Relaxed structures from a DFT study of an As vacancy near the interface of Al2O3 on Ga-terminated GaAs(001)

They can include metastable forms and reference structures, such as a clean host or a free molecule. Learned potentials proposed many of the starting structures, and made any amorphous part.

A periodic cell (Al112As95Ga112H4O190, net moment 1 μB), relaxed in HSE06:
513
Lattice="11.3358 11.3358 0 -11.3358 11.3358 0 -0.0466 0.1965 31.2178" pbc="T T T"
O 1.725 4.082 0.235
Ga -2.679 8.688 0.157
Ga 8.654 8.691 0.154
Ga -8.783 8.824 0.233
Ga 2.563 8.822 0.228
O 1.739 15.43 0.233
Ga -11.222 11.248 0.322
Ga 0.125 11.251 0.319
Ga -3.185 14.079 0.257
Ga 8.156 14.079 0.257
Ga -5.545 16.832 0.323
Ga 5.792 16.832 0.326
Ga -6.099 11.799 0.495
Ga 5.254 11.806 0.484
Ga 2.843 2.9 0.98
Ga 2.856 14.243 0.972
As -1.536 4.288 1.397
As -1.54 15.633 1.391
As 1.247 7.15 1.471
As -4.283 7.261 1.494
As 7.053 7.263 1.488
As 1.234 18.496 1.481
As -1.45 10.045 1.741
As 9.872 10.049 1.746
As -7.283 10.063 1.733
As 4.09 10.056 1.706
As 1.315 1.334 1.925
As 1.333 12.673 1.916
As -4.39 12.792 1.872
As 6.951 12.798 1.876
As 4.356 4.435 1.956
As 4.361 15.777 1.962
Ga -2.892 5.728 2.936
Ga -2.892 17.081 2.933
Ga -0.143 2.954 3.014
Ga 2.678 5.84 3.037
Ga -5.749 8.611 3
Ga 5.6 8.607 3.011
Ga -0.129 14.305 2.988
Ga 2.676 17.186 3.031
Ga -0.044 8.526 3.061
Ga -0.064 19.869 3.075
Ga -2.898 11.374 3.189
Ga 8.422 11.369 3.205
Ga -8.614 11.345 3.344
Ga 2.779 11.35 3.303
Ga -5.655 14.291 3.335
Ga 5.689 14.298 3.339
As 1.31 15.695 4.447
As -1.526 1.547 4.534
As 1.312 4.343 4.454
As -1.494 7.116 4.45
As -7.199 7.24 4.46
As 4.152 7.221 4.463
As -4.347 9.954 4.529
As -1.498 12.891 4.5
As -1.515 18.474 4.472
As -4.214 4.416 4.597
As 1.327 9.914 4.591
As 6.981 9.953 4.553
As -7.154 12.836 4.624
As 4.194 12.846 4.624
As -4.216 15.759 4.574
As 1.235 21.27 4.654
Ga 2.706 2.932 5.945
Ga -0.078 5.741 5.916
Ga -5.76 5.819 5.887
Ga 5.571 5.795 5.902
Ga -2.896 8.534 5.911
Ga -0.078 11.432 5.906
Ga 2.722 14.295 5.932
Ga -0.083 17.094 5.908
Ga -2.884 2.919 6.025
Ga 8.424 8.546 5.969
Ga 2.797 8.57 5.997
Ga -5.72 11.404 5.984
Ga 5.604 11.411 6.007
Ga 11.122 11.415 6.037
Ga -2.868 14.277 5.973
Ga 2.757 19.92 5.985
As 4.173 4.348 7.322
As -1.481 9.993 7.314
As 1.34 12.833 7.345
As 4.158 15.742 7.307
As 1.305 1.486 7.371
As -1.466 4.345 7.392
As 1.346 7.148 7.359
As -4.333 7.173 7.361
As 6.976 7.171 7.381
As -7.157 10.004 7.386
As 4.217 9.98 7.415
As -4.297 12.848 7.363
As 7.002 12.834 7.428
As -1.454 15.676 7.378
As 1.308 18.517 7.369
As 9.622 10.057 7.526
Ga -2.871 11.411 8.749
Ga 5.555 14.313 8.733
Ga -2.944 17.053 8.75
Ga -0.105 2.888 8.801
Ga -2.915 5.749 8.787
Ga 2.778 5.75 8.764
Ga -5.727 8.6 8.792
Ga -0.049 8.607 8.768
Ga -8.58 11.422 8.788
Ga 2.785 11.426 8.767
Ga -0.064 14.237 8.781
Ga -5.752 14.259 8.754
Ga 2.764 17.128 8.765
Ga -0.106 19.997 8.754
Ga 5.722 8.68 8.913
Ga 8.025 11.373 9.182
As 1.399 15.643 10.143
As -1.471 18.473 10.132
As 1.353 4.321 10.155
As -1.49 7.193 10.171
As 4.191 7.191 10.179
As -4.284 10.021 10.174
As 1.386 10.001 10.212
As -7.146 12.836 10.185
As -1.468 12.804 10.202
As 4.248 12.817 10.154
As 9.803 12.798 10.227
As -4.321 15.64 10.207
As 7.015 15.665 10.212
As 4.179 18.533 10.206
As 1.351 21.339 10.227
Ga 6.031 11.384 11.198
Ga -0.014 5.795 11.539
Ga -0.002 17.064 11.549
Ga -0.04 0.126 11.629
Ga 2.748 2.915 11.572
Ga -5.712 5.796 11.607
Ga 5.586 5.761 11.571
Ga -2.887 8.609 11.611
Ga -5.693 11.425 11.589
Ga -0.023 11.42 11.637
Ga -2.922 14.18 11.62
Ga 2.803 14.22 11.565
Ga 2.843 8.611 11.663
Ga 8.447 14.242 11.66
Ga 2.779 19.932 11.672
Ga -2.681 19.698 11.812
As 4.456 10.097 12.834
As -1.407 4.361 12.935
As -1.42 15.625 12.914
As 4.166 15.686 12.943
As 4.151 4.344 12.953
As 1.368 7.157 13.03
As 6.95 7.221 13.043
As -4.342 7.263 13.045
As -7.077 10.038 13.036
As -1.437 9.978 13.047
As 7.016 12.784 13.043
As 1.414 12.851 13.036
As 1.342 18.456 13.044
As 1.38 1.537 13.062
As 9.903 10.009 13.066
As -4.333 12.791 13.104
Ga -2.818 17.071 14.244
Ga -2.829 5.786 14.255
Ga 3.008 11.477 14.331
Ga -0.044 3.006 14.443
Ga 2.794 5.724 14.438
Ga -8.441 11.499 14.437
Ga -5.84 14.283 14.398
Ga -0.025 14.299 14.432
Ga 5.513 14.27 14.367
Ga 2.801 17.036 14.448
Ga 0.011 8.598 14.488
Ga 5.549 8.685 14.543
Ga -2.881 11.313 14.491
Ga 8.426 11.35 14.49
Ga -0.001 19.908 14.507
Ga -5.778 8.62 14.588
As -4.331 4.441 15.561
As -4.337 15.781 15.579
As 1.668 9.972 15.729
As -1.469 7.07 15.831
As 4.031 7.247 15.85
As -9.739 9.96 15.785
As -1.436 12.819 15.795
As 9.888 12.838 15.796
As -1.487 18.38 15.825
As 4.016 18.545 15.892
As 1.387 4.327 15.96
As -7.21 12.986 15.993
As 4.143 12.98 15.958
As 1.377 15.65 15.951
As -4.237 9.958 16.081
As 7.102 9.965 16.072
Ga 0.29 11.526 16.941
Ga -3.092 14.224 16.889
Ga 8.23 14.234 16.893
Ga -5.699 5.826 17.034
Ga 5.629 5.863 17.017
Ga -11.1 11.532 16.976
Ga -5.508 11.737 17.228
Ga 5.83 11.745 17.219
Ga 0.184 5.986 17.329
Ga -3.117 8.033 17.344
Ga 0.179 17.312 17.328
Ga -3.122 19.372 17.341
Ga 2.395 2.724 17.609
Ga 2.404 14.061 17.595
Ga 2.664 8.603 17.681
Ga 2.654 19.921 17.7
O 0.929 7.692 17.902
O -4.323 13.115 17.884
O 7.009 13.119 17.891
O 0.91 19.018 17.91
O -4.658 7.167 17.951
O 6.676 7.179 17.951
H -6.329 16.146 18.007
H 5.042 16.1 18.038
O -10.029 12.571 18.186
O 1.325 12.573 18.174
O -0.124 10.41 18.397
O -0.152 21.747 18.433
O -2.618 3.691 18.461
O -2.616 15.025 18.456
O 4.323 8.388 18.645
O -7.013 8.39 18.65
O -6.527 11.23 18.696
O 4.815 11.229 18.686
Al -0.213 8.71 18.804
Al -0.225 20.042 18.814
O -0.07 5.084 18.925
O -1.895 8.023 18.859
O -0.072 16.415 18.923
O -1.904 19.354 18.856
O 2.843 3.881 19.008
O 2.843 15.218 18.997
O -8.999 9.981 19.214
O 2.345 9.988 19.206
Al -5.511 7.616 19.541
Al 5.822 7.616 19.543
Al 1.14 11.293 19.539
Al -3.781 13.776 19.495
Al 7.557 13.777 19.501
Al -10.202 11.29 19.554
Al -1.299 3.879 19.685
Al -1.302 15.213 19.685
Al -7.295 9.748 19.794
Al 4.044 9.748 19.788
Al 1.387 4.753 20.133
Al -6.114 12.122 20.116
Al 5.225 12.122 20.106
O -4.949 15.116 20.07
O 6.394 15.116 20.081
Al -6.948 15.377 20.094
Al 4.392 15.38 20.082
Al 1.387 16.086 20.13
O 4.93 6.053 20.228
O 4.93 17.392 20.227
O -2.194 2.308 20.316
O 1.891 6.593 20.291
O -4.404 12.091 20.319
O 6.934 12.09 20.321
O -2.199 13.647 20.315
O 0.348 14.505 20.35
O 1.89 17.929 20.29
O 0.349 3.172 20.352
O -3.982 6.911 20.398
O -5.259 9.305 20.444
O 6.077 9.306 20.442
O -3.987 18.246 20.398
Al -2.446 7.696 20.575
O -0.007 8.6 20.582
Al -2.45 19.029 20.577
O -0.015 19.93 20.589
O -6.974 13.563 20.7
O 4.362 13.562 20.687
Al -4.102 5.202 20.81
O -0.435 11.28 20.757
O 10.907 11.279 20.781
Al -4.109 16.536 20.807
O -2.288 4.915 20.863
O -2.293 16.252 20.859
Al 3.475 6.692 21.045
O -9.471 12.22 21
O 1.863 12.218 20.996
Al 3.476 18.029 21.043
O -2.59 9.373 21.107
O 8.743 9.371 21.107
O -7.493 8.443 21.165
O 3.846 8.441 21.161
Al -3.998 10.502 21.209
Al 7.337 10.502 21.208
O -7.047 11.016 21.186
O 4.292 11.017 21.177
O 3.087 4.65 21.282
Al -1.594 12.457 21.349
O 3.088 15.985 21.275
Al 0.578 7.074 21.409
Al 9.743 12.458 21.356
Al 0.579 18.407 21.411
Al -0.921 9.801 21.583
O 0.304 16.631 21.646
Al -0.927 21.134 21.592
Al 0.902 2.204 21.668
O 0.307 5.296 21.65
Al 0.902 13.537 21.665
Al -7.941 12.517 21.824
Al 3.397 12.515 21.813
O -1.438 7.144 22.043
O -1.446 18.476 22.047
Al 5.031 9.265 22.248
O -2.765 11.579 22.229
O 8.572 11.577 22.232
Al -6.306 9.268 22.251
Al -1.342 5.267 22.391
Al -1.346 16.602 22.389
O -4.576 5.206 22.527
O -4.582 16.536 22.524
O -0.565 1.847 22.62
O -0.565 13.176 22.615
O 2.167 2.734 22.819
O -4.858 10.325 22.846
O 6.478 10.323 22.844
O 2.166 14.072 22.815
O 3.551 6.555 22.915
O 3.551 17.888 22.913
Al 2.985 4.474 23.037
O 1.057 7.685 23.014
O -5.292 7.872 23.043
O 6.044 7.869 23.042
Al 2.986 15.81 23.031
O 1.056 19.018 23.016
O -2.314 3.857 23.316
Al -5.943 6.185 23.33
Al 5.392 6.183 23.332
O -0.578 9.69 23.318
O -4.661 13.444 23.273
O 6.677 13.447 23.27
O -2.315 15.19 23.311
O -0.583 21.018 23.326
O -7.346 12.185 23.462
O 3.99 12.186 23.452
Al -4.105 15.13 23.512
Al 7.231 15.133 23.513
O -7.609 9.402 23.603
O 3.729 9.404 23.598
O -6.705 15.712 23.627
O 4.634 15.712 23.62
Al -0.678 7.625 23.822
Al 2.652 7.92 23.791
Al -3.672 11.681 23.759
Al 7.664 11.68 23.76
Al -0.681 18.958 23.824
Al 2.652 19.252 23.792
Al -1.496 2.457 23.999
O -0.703 5.83 24.022
Al -1.496 13.79 23.994
O -0.704 17.162 24.021
Al -4.197 8.861 24.097
Al 7.139 8.859 24.096
O -9.846 12.015 24.275
O 1.492 12.017 24.272
Al -5.998 12.949 24.286
Al 5.337 12.95 24.277
Al 3.083 10.894 24.448
Al 0.382 10.662 24.472
Al -8.254 10.891 24.456
Al 0.382 21.995 24.476
Al 1.534 2.565 24.609
O 2.024 4.435 24.554
O -3.087 10.188 24.573
O 8.246 10.187 24.574
Al 1.536 13.903 24.606
O 2.029 15.77 24.552
O -2.562 7.811 24.686
O -2.562 19.145 24.686
O -2.572 12.729 24.839
O 8.763 12.728 24.84
O -0.179 14.419 24.949
O -0.179 3.084 24.955
O 1.769 9.686 25.006
O 1.767 21.021 25.013
O -6.034 6.285 25.082
O 5.304 6.284 25.084
O -4.91 11.828 25.216
O 6.424 11.83 25.211
O -4.517 15.549 25.159
O 6.817 15.549 25.159
Al -0.469 4.804 25.391
Al -6.325 15.791 25.415
Al 5.009 15.79 25.409
Al -0.47 16.137 25.391
O 2.321 7.181 25.465
Al -1.851 9.379 25.505
O -6.657 13.981 25.522
O 4.675 13.982 25.513
O 2.321 18.515 25.466
Al -1.852 20.713 25.503
O -0.312 8.177 25.562
O -5.221 8.955 25.63
O 6.114 8.954 25.628
O -0.314 19.508 25.566
O -0.723 10.772 25.826
O -0.727 22.107 25.826
O -7.345 11.394 25.934
O 3.99 11.394 25.927
Al 2.239 5.459 26.008
Al 2.241 16.791 26.009
Al 1.335 8.464 26.223
Al 1.334 19.796 26.226
O -1.946 5.13 26.326
Al -5.483 7.332 26.345
Al 5.855 7.331 26.346
O -1.945 16.464 26.326
O 2.022 2.293 26.37
Al -5.688 10.523 26.378
Al 5.647 10.523 26.371
Al -3.543 12.481 26.418
Al 7.79 12.483 26.416
O 2.021 13.63 26.368
Al -2.377 7.096 26.5
Al -2.375 18.431 26.5
O 3.748 4.869 26.638
Al -7.637 13.061 26.601
Al 3.698 13.062 26.595
O 3.751 16.202 26.636
Al -3.732 4.569 26.718
O 0.621 5.23 26.727
Al -3.73 15.903 26.717
O 0.622 16.561 26.726
O -3.997 6.504 26.822
O -3.996 17.839 26.823
O -3.422 14.111 27.036
O 7.915 14.112 27.036
O -2.456 8.907 27.098
O -2.457 20.241 27.097
O -6.726 7.238 27.587
O 4.609 7.238 27.586
Al -0.803 11.081 27.555
Al 10.529 11.079 27.555
O -4.657 11.489 27.616
O 6.676 11.491 27.609
O 2.08 9.019 27.746
Al 0.852 2.293 27.767
O -6.516 9.838 27.849
O 4.822 9.841 27.843
O -2.264 12.018 27.797
O 9.068 12.015 27.798
Al 0.854 13.631 27.768
O -5.3 15.865 27.784
O 6.038 15.865 27.787
O 2.079 20.349 27.751
O -0.67 3.159 27.984
O -1.389 6.913 27.988
O -10.65 11.888 28.022
O 0.69 11.889 28.022
O -0.67 14.494 27.986
O -1.39 18.247 27.989
Al -0.939 5.171 28.085
Al -0.94 16.504 28.086
O -6.997 13.007 28.218
O 4.341 13.011 28.21
Al 4.494 5.54 28.255
Al 4.495 16.876 28.253
Al -2.33 2.652 28.422
Al -7.601 8.538 28.392
Al 3.737 8.542 28.385
Al -2.33 13.983 28.422
O -0.332 9.697 28.513
O -0.333 21.031 28.511
O -2.727 4.513 28.724
O -2.728 15.846 28.725
Al -1.679 8.541 28.762
Al -6.52 11.311 28.774
Al 4.825 11.316 28.765
Al -1.681 19.876 28.761
Al -9.923 10.349 28.917
Al 1.418 10.352 28.915
O 1.851 2.833 29.11
O 3.017 5.378 29.1
O 1.855 14.172 29.109
O 3.009 16.727 29.087
Al -3.656 11.451 29.219
Al 7.687 11.454 29.212
Al -4.401 4.855 29.278
O -8.326 11.289 29.285
O 3.017 11.291 29.281
Al -4.402 16.191 29.276
Al -8.215 13.048 29.528
Al 3.127 13.05 29.525
O 0.085 5.336 29.577
O 0.084 16.672 29.578
O -5.673 6.016 29.73
O 5.667 6.02 29.728
O -2.922 9.84 29.715
O 8.415 9.841 29.711
Al 1.703 4.571 29.781
Al 1.704 15.913 29.778
O -3.055 13.181 29.873
O 8.285 13.184 29.873
O -7.838 8.49 30.068
O 3.498 8.483 30.059
O -5.345 11.445 30.089
O 6.002 11.453 30.078
H -0.578 0.963 30.409
H -0.574 12.299 30.407
O -1.564 7.715 30.463
O -1.565 19.055 30.462
O 1.172 10.148 30.7
O 1.163 21.484 30.701
O -4.434 15.562 30.912
O 6.907 15.565 30.914
O 3.926 13.304 31.048
Ga -0.487 6.249 31.135
O -7.423 13.297 31.056
Ga -0.491 17.589 31.133
